Crystal	Symmetry	Case	Theory	Remark	Result
tetragonal Al6PdCa	#123	Cu_Pd defect, 1 out of 4	optB88-vdW	-	D(E) averaged from about 0.4 eV below to about 0.4 eV above EF 0.277 states/eV per atom
Ti5TaIn4	P4/mmm	neutral Ta vacancy, 40-atom cell	PBEsol	-	D(E) averaged from about 0.4 eV below to about 0.4 eV above EF 0.969 states/eV per atom
trigonal Pt5S4Se3Te3	#156	neutral Te_Se defect (site 1 of 3), 45-atom supercell	rVV10	-	D(E) averaged from about 0.4 eV below to about 0.4 eV above EF 0.319 states/eV per atom
triclinic Hf4SSe4Te3	#1	neutral Va_Se defect (site 2 of 4), 24-atom supercell	optB88-vdW	-	D(E) averaged from about 0.4 eV below to about 0.4 eV above EF 0.342 states/eV per atom
tetragonal YTe2	#129	neutral Va_Te defect (5-fold site), 24-atom supercell	r2SCAN+rVV10	-	D(E) averaged from about 0.4 eV below to about 0.4 eV above EF 0.333 states/eV per atom
L10 RhV	-	Nb_Rh defect, 1 out of 16	PBEsol	-	D(E) averaged from about 0.4 eV below to about 0.4 eV above EF 1.020 states/eV per atom
hexagonal Hf3BaN4	#194	Zr_Hf defect (site 2 of 2), 1 out of 18	optPBE-vdW	-	D(E) averaged from about 0.4 eV below to about 0.4 eV above EF 0.267 states/eV per atom
hcp cobalt	-	Ti_Co defect, 1 out of 36	r2SCAN	doubtful	D(E) averaged from about 0.4 eV below to about 0.4 eV above EF 0.826 states/eV per atom; spin polarisation of the electronic states near the Fermi level -66.63 %; net spin magnetisation per cell 57.24 μ_B; maximum site-projected spin moment 1.774 μ_B
monoclinic V5KS8	#12	-	r2SCAN	-	D(E) averaged from about 0.4 eV below to about 0.4 eV above EF 0.372 states/eV per atom; spin polarisation of the electronic states near the Fermi level 95.44 %; maximum site-projected spin moment 1.856 μ_B
orthorhombic GaZn2La3	#65	-	r2SCAN	-	D(E) averaged from about 0.4 eV below to about 0.4 eV above EF 0.896 states/eV per atom
tetragonal Al6Cu3Ni2Pt	#107	In_Al defect (next to 6 Al, 2 Cu, 4 Ni and 2 Pt), 16.7% In doping	PBEsol	-	D(E) averaged from about 0.4 eV below to about 0.4 eV above EF 0.282 states/eV per atom
tetragonal Pd5YMgP2	#123	neutral Va_Mg defect, 36-atom supercell	r2SCAN+rVV10	-	D(E) averaged from about 0.4 eV below to about 0.4 eV above EF 0.246 states/eV per atom
rhombohedral Al2PtBa	#160	neutral Va_Al defect (site 2 of 2), 32-atom supercell	r2SCAN+SOC	-	D(E) averaged from about 0.4 eV below to about 0.4 eV above EF 0.608 states/eV per atom
orthorhombic IrLu2La4Te2	#38	-	PBEsol	-	D(E) averaged from about 0.4 eV below to about 0.4 eV above EF 0.901 states/eV per atom; VRH shear modulus G 26.84 GPa; E_Hill 69.73 GPa; Γ-point frequency of the computational cell's topmost phonon branch 152.7 cm-1; Poisson's ratio from the Hill-averaged bulk and shear moduli 0.299; speed of sound (longitudinal, polycrystalline) 3.216 km s⁻¹
LaB2C	R-3m	neutral B-on-C antisite, 48-atom cell	HSE06	-	D(E) averaged from about 0.4 eV below to about 0.4 eV above EF 0.226 states/eV per atom
Ca2Co3O8	C2/m	Cl substituting for O (site 1 of 3), 1 in 16	r2SCAN	-	D(E) averaged from about 0.4 eV below to about 0.4 eV above EF 0.284 states/eV per atom; spin polarisation of the electronic states near the Fermi level -90.01 %; net spin magnetisation per cell 5 μ_B; maximum site-projected spin moment 0.721 μ_B
tetragonal CuZr4P	#124	neutral P_Cu defect, 24-atom supercell	HSE06	-	D(E) averaged from about 0.4 eV below to about 0.4 eV above EF 0.640 states/eV per atom
tetragonal InRh2La2	#127	-	r2SCAN+SOC	-	D(E) averaged from about 0.4 eV below to about 0.4 eV above EF 0.601 states/eV per atom
tetragonal Ni5Pt2Fe3	#123	Co_Ni defect (site 2 of 3), 20% Co doping	PBEsol	-	D(E) averaged from about 0.4 eV below to about 0.4 eV above EF 1.114 states/eV per atom; spin polarisation of the electronic states near the Fermi level -43.28 %; net spin magnetisation per cell 12.72 μ_B; maximum site-projected spin moment 2.738 μ_B
tetragonal Ni3Pd2Pt2Fe3	#99	Co_Ni defect (next to 4 Fe, 4 Ni and 4 Pt), 6.67% Co doping	PBEsol	-	D(E) averaged from about 0.4 eV below to about 0.4 eV above EF 1.067 states/eV per atom; spin polarisation of the electronic states near the Fermi level -45.72 %; net spin magnetisation per cell 59.53 μ_B; maximum site-projected spin moment 2.964 μ_B
tetragonal RhY4	#122	Pd_Rh defect, 1 out of 6	PBEsol	-	D(E) averaged from about 0.4 eV below to about 0.4 eV above EF 1.250 states/eV per atom; maximum site-projected spin moment 0.001 μ_B; spin polarisation of the electronic states near the Fermi level 0.02 %
triclinic La6GeAs3S2	#2	Si_As defect (site 2 of 2), 1 out of 9	HSE06	-	D(E) averaged from about 0.4 eV below to about 0.4 eV above EF 0.190 states/eV per atom
trigonal InMnMoC	#164	Mg_Mn defect, 1 out of 8	PBEsol	-	D(E) averaged from about 0.4 eV below to about 0.4 eV above EF 0.541 states/eV per atom; spin polarisation of the electronic states near the Fermi level -22.95 %; net spin magnetisation per cell 13.07 μ_B; maximum site-projected spin moment 2.019 μ_B
hexagonal AlCo6Ta	#187	-	AM05	-	D(E) averaged from about 0.4 eV below to about 0.4 eV above EF 1.302 states/eV per atom; spin polarisation of the electronic states near the Fermi level -48.33 %; maximum site-projected spin moment 1.041 μ_B